Computed values

Compound & Symmetry & Method & G [GPa] & Elastic modulus (E) [GPa] & Poisson ratio & ρ [g/cm³] & Bulk modulus [GPa] & Universal anisotropy index A^U \\
\hline
cubic Cu6GeMoS8 & F-43m & r2SCAN meta-GGA & 26.0 & 70.8 & 0.36 & 4.62 & 86.0 & 0.54 \\
tetragonal Mg5PdPt4 & P4/mmm & r2SCAN meta-GGA & 62.7 & 162 & 0.29 & 10.8 & 130 & 0.85 \\